{"formula": "MoO2Cl2 on bare germanium(111), (2×2) with adatoms and rest atoms", "case": "molecular adsorption, coverage 0.60 nm⁻²", "xc": "r²SCAN+rVV10", "remark": "partly dissociated, with a bond stretched by over 18%; a bond of the surface opens", "Bader charge on the adsorbate (net, positive for electron loss) [e]": -1.21, "adsorbate-induced shift of the vacuum level [eV]": 0.27, "adsorbate spin magnetic moment from Hirshfeld partitioning (absolute value) [μ_B]": 0.88}
{"formula": "MoBr4 adsorbed on Mo(110) precovered with 10.7 Si per nm²", "case": "1.12 nm² cell", "xc": "rev-vdW-DF2", "Bader charge on the adsorbate (net) [e]": -0.86, "adsorption-induced work function change [eV]": 0.30, "highest harmonic wavenumber of the adsorbate [cm-1]": 244}
{"formula": "adsorbed cyclic CH2CHCHCHCHCH on the RuAl(110) surface exposing both Al and Ru", "xc": "rev-vdW-DF2", "Bader charge on the adsorbate (net) [e]": -0.62, "work-function difference between the surface with and without the adsorbate, one adsorbate per 1.01 nm² [eV]": -0.75, "highest harmonic wavenumber of the adsorbate [cm-1]": 3066}
{"formula": "Co(iPr-dad) adsorbed on Co/Si-terminated CoSi(100) precovered with 15.4 Si per nm²", "case": "1.56 nm² cell, iPr-dad: 1,4-diisopropyl-1,4-diazabutadiene", "xc": "rev-vdW-DF2", "remark": "the surface itself rearranges; the layer rearranges into a higher form than its reference, and a lower one may exist; the layer is metastable", "Bader charge on the adsorbate (net) [e]": -1.95, "adsorption-induced work function change [eV]": -0.65, "highest harmonic wavenumber of the adsorbate [cm-1]": 3020}
{"formula": "HCO on acac-precovered Rh(111) (1.9 acac/nm²)", "case": "1.57 nm² cell, acac: acetylacetonate", "xc": "rev-vdW-DF2", "Bader charge on the adsorbate (net) [e]": -0.27, "adsorption-induced work function change [eV]": -0.02, "highest harmonic wavenumber of the adsorbate [cm-1]": 2814}
{"formula": "Hf(CH3O)(MeCp) adsorbed on Hf/N-terminated HfN(100)", "xc": "rev-vdW-DF2", "Bader charge on the adsorbate (net) [e]": -0.19, "work-function difference between the surface with and without the adsorbate, one adsorbate per 1.03 nm² [eV]": -0.06, "highest harmonic wavenumber of the adsorbate [cm-1]": 3144}
{"formula": "Ti(CH3)Cl3 on Al-terminated Al3Ti(110) with 17.1 preadsorbed Al atoms per nm²", "case": "simulation cell of 1.4 nm² in the surface plane", "xc": "rev-vdW-DF2", "Bader charge on the adsorbate (net) [e]": -0.27, "adsorption-induced work function change [eV]": -0.08, "highest harmonic wavenumber of the adsorbate [cm-1]": 3020}
{"formula": "SiH3SiH2SiH2/NiSi2(111) (Si termination, CH2CHCH2 precoverage 5.2 nm⁻²)", "case": "simulation cell of 1.15 nm² in the surface plane", "xc": "rev-vdW-DF2", "remark": "the surface itself rearranges; the layer has a lower arrangement that the search missed; the search may have missed a lower arrangement of the layer", "Bader charge on the adsorbate (net) [e]": -0.01, "adsorption-induced work function change [eV]": 0.16, "highest harmonic wavenumber of the adsorbate [cm-1]": 2208}
{"formula": "Al(C2H5)3 adsorbed on the Al/Ni-terminated (110) surface of NiAl precovered with 1.2 iPr-dad per nm²", "case": "1.64 nm² cell, iPr-dad: 1,4-diisopropyl-1,4-diazabutadiene", "xc": "rev-vdW-DF2", "Bader charge on the adsorbate (net) [e]": -0.21, "adsorption-induced work function change [eV]": 0.11, "highest harmonic wavenumber of the adsorbate [cm-1]": 3013}
{"formula": "Ti(N(CH3)2)2Cl2 adsorbed on Al-terminated γ-TiAl(110) precovered with 7.3 Cl per nm²", "case": "1.37 nm² cell", "xc": "rev-vdW-DF2", "remark": "the surface itself rearranges; the layer rearranges into a lower form than its reference; the layer has a lower arrangement that the search missed; the search may have missed a lower arrangement of the layer; may include a further rebuilding of the surface; the layer is metastable", "Bader charge on the adsorbate (net) [e]": -0.04, "adsorption-induced work function change [eV]": -0.80, "highest harmonic wavenumber of the adsorbate [cm-1]": 3038}
{"formula": "SiH3(NiPr2) on Si(110) terminated by one H atom per surface Si atom", "case": "molecular adsorption, coverage 0.80 nm⁻²", "xc": "r²SCAN+rVV10", "Bader charge on the adsorbate (net, positive for electron loss) [e]": 0.00, "adsorbate-induced shift of the vacuum level [eV]": -0.22}
{"formula": "CuCl on Al-terminated θ-CuAl2(001) with 6.2 preadsorbed C2H5 per nm²", "case": "simulation cell of 1.46 nm² in the surface plane", "xc": "rev-vdW-DF2", "remark": "the surface itself rearranges; the layer has a lower arrangement that the search missed", "Bader charge on the adsorbate (net) [e]": -0.96, "adsorption-induced work function change [eV]": 0.07, "highest harmonic wavenumber of the adsorbate [cm-1]": 265}